InGeS<sub>3</sub>, Vac<sub>In</sub><sup>0</sup> defect in a sheet, cell size N<sub>atoms</sub> = 30 / HSE06 (remark: doubtful) / E<sub>vac</sub> − E<sub>F</sub> 5.72 eV
CoSn<sub>4</sub> (No. 142), (001) face, 17.3 Å thick / r2SCAN+rVV10 / E<sub>vac</sub> − E<sub>F</sub> 4.54 eV
TaRu3 (P63/mmc), (0001) surface, 8.7 Å film / r2SCAN+D3(BJ)-ATM / E<sub>vac</sub> − E<sub>F</sub> 4.55 eV
PtCu4 (I4/m), (001) surface, 7.4 Å film / optB88-vdW (remark: doubtful: the k-mesh, or the interpolation on it, may be too coarse) / E<sub>vac</sub> − E<sub>F</sub> 4.91 eV
ZrIn<sub>3</sub> (No. 139), (100) face, 10.6 Å thick / PBEsol / E<sub>vac</sub> − E<sub>F</sub> 4.23 eV
RuB (No. 187), (11-20) face, 8.5 Å thick / WC / E<sub>vac</sub> − E<sub>F</sub> 4.43 eV
Ni<sub>2</sub>AgSn, thin (100)-oriented layer, ~9 Å thick ({0001} of the parent hexagonal lattice), outermost Sn replaced by Sb / PBEsol / E<sub>vac</sub> − E<sub>F</sub> 4.59 eV
Ta4CN (C2/m), (010) surface, 4.6 Å film / HSE06 / E<sub>vac</sub> − E<sub>F</sub> 3.60 eV
V5Mo4Rh (P4/mmm), (110) surface, 6.4 Å film / HSE06 / E<sub>vac</sub> − E<sub>F</sub> 4.81 eV
V8W (I4/mmm), (101) surface, 11.3 Å film / PBEsol / E<sub>vac</sub> − E<sub>F</sub> 3.96 eV
Pt<sub>3</sub>Au<sub>2</sub>Cu<sub>4</sub> (No. 12), (100) face, 16.0 Å thick / r2SCAN / E<sub>vac</sub> − E<sub>F</sub> 4.85 eV
HfPbS<sub>2</sub>Te<sub>2</sub>, two-dimensional (2D) nanosheet / PBEsol / E<sub>vac</sub> − E<sub>F</sub> 5.67 eV
PdAuAl<sub>4</sub>, thin (101)-oriented layer, roughly 14 Å in thickness, a {111} face of the cubic parent, outermost aluminum substituted with tin / HSE06 / E<sub>vac</sub> − E<sub>F</sub> 4.27 eV
Y3CTe (Cmcm), (110) surface, 14.6 Å film / HSE06 / E<sub>vac</sub> − E<sub>F</sub> 2.93 eV
MgIrAgIn (F-43m), (110) surface, 4.6 Å film / PBEsol / E<sub>vac</sub> − E<sub>F</sub> 4.01 eV
Mn3Rh (Pm-3m), (111) surface, 6.2 Å film / PBEsol (remark: doubtful) / E<sub>vac</sub> − E<sub>F</sub> 5.14 eV
Fe<sub>2</sub>Pd<sub>8</sub>Al (No. 12), (100) face, 6.6 Å thick / PBEsol+SOC / E<sub>vac</sub> − E<sub>F</sub> 4.56 eV
CrPd<sub>4</sub>, thin (001)-oriented layer, approximately 8 Å thick, with Ta on the outermost Cr sites / PBEsol / E<sub>vac</sub> − E<sub>F</sub> 4.91 eV
Mg2La3In (P4/mmm), (110) surface, 5.5 Å film / HISS / E<sub>vac</sub> − E<sub>F</sub> 3.35 eV
RhPt<sub>8</sub>Al<sub>2</sub> (No. 12), (001) face, 17.7 Å thick / r2SCAN / E<sub>vac</sub> − E<sub>F</sub> 4.84 eV
Ba3Ca (P-6m2), (11-20) surface, 4.2 Å film / HSEsol (remark: doubtful: a label or description may not fit the structure that was computed) / E<sub>vac</sub> − E<sub>F</sub> 2.42 eV
SrPt<sub>2</sub>GaGe (No. 129), (100) face, 4.3 Å thick / TM / E<sub>vac</sub> − E<sub>F</sub> 3.15 eV
HfAg (No. 129), (001) face, 19.6 Å thick / r2SCAN / E<sub>vac</sub> − E<sub>F</sub> 4.30 eV
MgYAl (P63/mmc), (10-10) surface, 13.1 Å film / HSE06 / E<sub>vac</sub> − E<sub>F</sub> 3.63 eV